Computed values

Li3MnO4 (Pmn21, No. 31)
functional: r2SCAN+U
volume: 10 Å³/atom

ScNi2Al2Si (Pmmn, No. 59)
functional: r2SCAN
volume: 14 Å³/atom